Ti3Co5Al4 [Pmm2, no. 25], +4.5% equibiaxial strain in (010) by DFT-LDA => calculated E_gap 0.00 eV